Formula; System; Functional; Remark; Result
amorphous InGaZnO4; "O atom (bonded to 2 In, 1 Ga and 1 Zn; 3.20 Å from the defect) at an O vacancy (charge +2; the missing O was bonded to 1 Ga and 3 Zn; nearest metals Zn at 2.1 Å, Zn at 2.6 Å, Zn at 2.7 Å, Ga at 2.9 Å and In at 3.5 Å)"; LAK on r2SCAN geometries; "such values missed their lab check; a learned potential made the glass"; quadrupole coupling C_Q of ¹⁷O 2.42 MHz
amorphous multicomponent oxide with In, Ga and Zn cations in a mole ratio of 2:1:2; "O atom (bonded to 2 In, 1 Ga and 1 Zn; 3.99 Å from the defect) at interstitial H (charge -1; as H on metal; nearest metals In at 1.8 Å, Zn at 1.8 Å, In at 3.0 Å, Zn at 3.1 Å and Zn at 3.2 Å)"; r²SCAN; "such values missed their lab check; a learned potential made the glass; usually not the lowest form at this charge"; "quadrupole coupling C_Q of ¹⁷O -2.16 MHz; field-gradient asymmetry η 0.44"